Computed values

antiparallel bilayer HfS₂ halfway between the AbC AcB and AbC BaC stackings, under -2% biaxial strain, stacking listed bottom to top, anions in uppercase by optB86b-vdW (remark: not checked against measurements; sensitive to the choice of valence shells) → relative stacking energy (AbC AcB set to zero) 11.10 meV per unit cell, vertical separation between the closest atomic planes of neighboring layers 3.095 angstrom
antiparallel bilayer PtS₂ halfway between the AbC AcB and AbC BaC stackings, under -4% biaxial strain, stacking listed bottom to top, anions in uppercase by rev-vdW-DF2 (remark: not checked against measurements; sensitive to the choice of valence shells) → relative stacking energy (AbC AcB set to zero) 18.87 meV per unit cell, vertical separation between the closest atomic planes of neighboring layers 3.069 angstrom